First-principles data

Q: What does r2SCAN meta-GGA give for the W(Ta) (q = 0) defect (site 1 of 3) in ordered Ta₁.₅Nb₀.₅WRu (Pmm2) (32-atom cell)?
A: The avg. 1NN radial relaxation around the defect (+ outward, − inward) is -0.016 angstrom and the greatest distance moved by any host atom is 0.026 angstrom.

Q: What does r2SCAN meta-GGA give for the (110) surface of Fe2GeSi (P4/mmm) (9.9 Å film)?
A: The DOS near EF (about ±0.2 eV) is 0.469 states/eV per atom.

Task: estimate the DFT (PBEsol) result for La₅As₄Bi (I4/mmm).
Answer: lowest zone-centre optic mode frequency (negative when imaginary) 35.83 cm⁻¹

Task: estimate the r2SCAN meta-GGA result for the In(Cu) defect in CuBC₄N₄ (P4̄3m) (1 in 4).
Answer: ΔE_sub 4.66 eV

Q: What does DFT-LDA give for La₂MgCa(110) surface (P4/mmm) (14.1 Å film) (remark: doubtful: it includes the strain energy of another functional's geometry)?
A: The surface energy γ is 0.77 J/m².

Task: estimate the DFT (PBEsol) result for Pb substituting for Cu in Cu2CoSnSe4 (I-42m) (1 in 8).
Answer: ΔE_sub 0.68 eV

Q: What does rMS-RPBEl give for the Hf(Sc) defect (6-fold site) in CoSc₂SiGe (C2/m) (1 in 12)?
A: The DOS near EF (about ±0.4 eV) is 0.608 states/eV per atom.

Task: estimate the r²SCAN+rVV10 result for the Li(Ni) defect in monoclinic WNiO₄ (1 in 4) (remark: not the ground state).
Answer: ΔE_sub -0.62 eV

Q: What does DFT-LDA give for Ni₃Pd (R3̄m) (remark: doubtful: it includes the strain energy of another functional's geometry)?
A: The ΔHf is 0.10 eV atom⁻¹.

Task: estimate the HSE06 hybrid DFT result for Cu₁₃Au₂(010) surface (P1̄) (10.8 Å film) (remark: doubtful: it includes the strain energy of another functional's geometry).
Answer: surface energy γ 1.39 J/m²

Q: What does optB86b-vdW give for Ti8Nb8Mo15Pb (Immm)?
A: The DOS near EF (about ±0.4 eV) is 1.067 states/eV per atom.

Task: estimate the r2SCAN meta-GGA result for the Ag(Ca) (q = 0) defect in CuAgYCa (F4̄3m) (32-atom cell).
Answer: DOS near EF (about ±0.4 eV) 0.681 states/eV per atom

Q: What does HSE06 hybrid DFT give for UKF₆(112̄0) surface (R3̄) (11.5 Å film)?
A: The calculated energy band gap is 3.80 eV.

Q: What does SG4 give for Pd₃Sr₂Ge (R3̄m)?
A: The DOS near EF (about ±0.4 eV) is 0.429 states/eV per atom.

Q: What does r2SCAN meta-GGA give for Sn₂Pd₄Mg(0001) surface (R3̄m) (14.5 Å film)?
A: The surface energy γ is 0.72 J/m².

Q: What does DFT-LDA give for the Sb(S) defect in a sheet of SnS₂ (1 in 24) (remark: doubtful: it includes the strain energy of another functional's geometry)?
A: The ΔE_sub is 2.49 eV.